Simulation summary

Ca2Bi (space group I4/mmm) by GGA-PBEsol -> unit cell dimension a 4.786 angstrom, lattice constant c 16.83 angstrom, mass density 4.983 g/cm3, ⟨dNN⟩ 3.230 angstrom; vs experiment: a = 4.72, c = 16.54 Å (X-ray diffraction)
ordered Sc0.25Ga0.25Al0.5N (space group P4mm) by GGA-PBEsol (remark: without LO-TO splitting) -> ω_max(Γ) 742 1/cm
LiBeSb (space group P4/nmm) by PET-OMat-S (machine-learned potential) -> min. optical phonon freq. at Γ (imag. as negative) 19.84 1/cm
Ni3Hf2S2 (space group R-3m) by r²SCAN (remark: without LO-TO splitting) -> ω_max(Γ) 350 1/cm